crystal & symmetry & case & method & remark & result \\
\hline
trigonal Mg$_{2}$Sc$_{2}$Te$_{5}$ & P-3m1, no. 164 & - & r2SCAN+rVV10 & - & average volume per atom 31.8 A^3/atom \\
monoclinic MoO$_{4}$Ta & P2/c, no. 13 & - & HSE06 hybrid DFT & - & theoretical band gap 2.52 eV \\
rhombohedral Ba$_{4}$HfIr$_{2}$O$_{12}$ & R-3m, no. 166 & - & r2SCAN meta-GGA & - & G 64 GPa; Young's modulus (Y) 162 GPa \\
trigonal AsBO$_{3}$Se & P3$_{1}$, no. 144 & - & r2SCAN+rVV10 & - & enthalpy of formation -1.56 eV/atom \\
orthorhombic BiCo$_{5}$Ti & Pmmn, no. 59 & - & r2SCAN meta-GGA & the magnetic order is undecided & magnetic moment 0.99 Bohr magnetons per atom \\
NbNi3P3 & Pmmn & no spin & r2SCAN+rVV10 & - & average volume per atom 13.1 A^3/atom \\
orthorhombic B$_{2}$CO & Amm2, no. 38 & - & r2SCAN meta-GGA & - & ρ$_{calc}$ 2.84 g/cm^3; ΔE vs. competing phases 138 meV atom⁻¹; E$_{coh}$ 6.70 eV/atom \\
tetragonal CrGaMn$_{4}$V$_{2}$ & I4/mmm, no. 139 & - & r2SCAN meta-GGA & - & magnetic moment 0.62 Bohr magnetons per atom \\